Calculations on the recoil ejection of Mo from the surface of pristine Mo(100) after an uptake of 5.1 F atoms nm⁻² (kick along the outward normal to the Mo atom, which has 9 Mo-Mo and 1 Mo-F bonds to the surface and lies 1.48 Å below the highest atom, 0.79 nm² cell at 0 K, one trajectory after a recoil of 7.082 eV) with r2SCAN molecular dynamics yield an instantaneous restoring force experienced by Mo at time 15.25 fs of 4.86 eV/Å, an instantaneous restoring force experienced by Mo at time 32.52 fs of 2.21 eV/Å, an instantaneous restoring force experienced by Mo at time 51.16 fs of 1.65 eV/Å, an instantaneous restoring force experienced by Mo at time 74.04 fs of 1.53 eV/Å, an instantaneous restoring force experienced by Mo at time 103.46 fs of 1.10 eV/Å and an instantaneous restoring force experienced by Mo at time 136.15 fs of 0.75 eV/Å.